Simulation summary

With an optimally tuned hybrid with spin-orbit coupling, we obtain for bixbyite yttrium sesquioxide a calculated VBM–CBM gap of 6.54 eV. When Y2O3 (Ia-3) is measured, the band gap is 5.6 eV (cubic).